Simulation summary

Within HSE06+BSE, HfMo₂O₈ [P-3m1] is found to have a ground-state direct-exciton binding energy of 1.447 eV, an E_opt (first bright exciton) of 3.632 eV and a refractive index at 589 nm including excitonic effects of 2.039.

Within HSE06+BSE, K₃HF₂ [P-3m1] is found to have a ground-state direct-exciton binding energy of 1.785 eV, an E_opt (first bright exciton) of 3.924 eV and a refractive index at 589 nm including excitonic effects of 1.661.

Within G0W0+BSE, AlVO₄ [F-43m] is found to have a ground-state direct-exciton binding energy of 2.853 eV, an E_opt (first bright exciton) of 4.742 eV and a refractive index at 589 nm including excitonic effects of 1.605.

Within HSE06+BSE, NaSrGaF6 [P312] is found to have a ground-state direct-exciton binding energy of 2.211 eV, an E_opt (first bright exciton) of 6.486 eV and a refractive index at 589 nm including excitonic effects of 1.487.

Si₂CN₄ [Aea2] (-1% equibiaxial strain in (001)) was studied in HSE06+BSE, where its ground-state direct-exciton binding energy equals 1.399 eV and its refractive index at 589 nm including excitonic effects equals 1.880.

Experimentally, SrCl2 (Fm-3m) has a refractive index of 1.6. cubic SrCl₂ was studied in HSE06+BSE, where its ground-state direct-exciton binding energy equals 0.727 eV and its refractive index at 589 nm including excitonic effects equals 1.859.

BaSi6N8O [Imm2] (at 3 GPa) was studied in HSE06+BSE, where its ground-state direct-exciton binding energy equals 0.587 eV, its E_opt (first bright exciton) equals 5.202 eV and its refractive index at 589 nm including excitonic effects equals 2.103.

Measurements on MgF2 (rutile, P42/mnm) at ambient pressure find a refractive index of 1.378. Within HSE06+BSE, pyrite-type MgF₂ (pressurized to 4 GPa) is found to have a ground-state direct-exciton binding energy of 1.478 eV, an E_opt (first bright exciton) of 8.220 eV and a refractive index at 589 nm including excitonic effects of 1.455.

ordered Sc₀.₅Al₀.₅N [P3m1] was studied in HSE06+BSE, where its ground-state direct-exciton binding energy equals 0.325 eV, its E_opt (first bright exciton) equals 4.112 eV and its refractive index at 589 nm including excitonic effects equals 2.526.

CaCN₂ [R-3m] was studied in HSE06+BSE, where its ground-state direct-exciton binding energy equals 0.769 eV, its E_opt (first bright exciton) equals 4.555 eV and its refractive index at 589 nm including excitonic effects equals 1.936.

Within HSE06+BSE, NaYLuF₇ [Amm2] (remark: doubtful) is found to have a ground-state direct-exciton binding energy of 3.393 eV, an E_opt (first bright exciton) of 5.177 eV and a refractive index at 589 nm including excitonic effects of 1.515.

Rb₂NaAlH₆ [Fm-3m] was studied in HSE06+BSE, where its ground-state direct-exciton binding energy equals 0.613 eV and its refractive index at 589 nm including excitonic effects equals 1.982.

In experiments on NaAlO2 (Pna21), the refractive index is 1.566 (at 589 nm). α-NaAlO2 [R-3m] was studied in HSE06+BSE, where its ground-state direct-exciton binding energy equals 0.704 eV, its E_opt (first bright exciton) equals 6.224 eV and its refractive index at 589 nm including excitonic effects equals 1.733.

RbCaCO₃F [P-6m2] (constrained to the RbSrCO₃F lattice) was studied in HSE06+BSE, where its ground-state direct-exciton binding energy equals 1.895 eV and its refractive index at 589 nm including excitonic effects equals 1.634.

BiPO4 [Cmcm] (at 2 GPa) was studied in HSE06+BSE, where its ground-state direct-exciton binding energy equals 0.535 eV, its E_opt (first bright exciton) equals 4.966 eV and its refractive index at 589 nm including excitonic effects equals 2.146.

Within HSE06+BSE, AgBa₂TlI₆ [R3] is found to have a ground-state direct-exciton binding energy of 0.962 eV and a refractive index at 589 nm including excitonic effects of 2.308.